{"formula": "Sc4ZrN4", "sg": "C2/m, monoclinic", "xc": "r2SCAN meta-GGA", "shear modulus [GPa]": 134, "Young's modulus [GPa]": 320}
{"formula": "ilmenite-type NaNbO3", "case": "temperature: 300, grain: 20, mass of: Nb, mass: 121.8", "xc": "Boltzmann equation in r²SCAN+rVV10, with Nb's mass set to 121.8", "share of the lattice thermal conductivity that is tunnelling between modes at 300 K by the Boltzmann equation in r2SCAN, with one element's mass changed [%]": 6.33, "share of the heat-carrying phonons' scattering that is by four-phonon collisions at 300 K by the Boltzmann equation in r2SCAN, with one element's mass changed [%]": 6.4, "free path beyond which half of the heat is carried at 300 K by the Boltzmann equation in r2SCAN, with one element's mass changed [nm]": 27.8, "lattice thermal conductivity along a at 300 K by the Boltzmann equation in r2SCAN, with one element's mass changed [W/(m K)]": 6.50, "lattice thermal conductivity along b at 300 K by the Boltzmann equation in r2SCAN, with one element's mass changed [W/(m K)]": 6.50, "lattice thermal conductivity along c at 300 K by the Boltzmann equation in r2SCAN, with one element's mass changed [W/(m K)]": 3.28}
{"formula": "P4Se5", "sg": "P2_1, monoclinic", "xc": "r²SCAN+rVV10", "bulk modulus [GPa]": 11}
{"formula": "PdAuSb2", "sg": "P-3m1", "xc": "r2SCAN meta-GGA", "formation energy [eV per atom]": -0.23}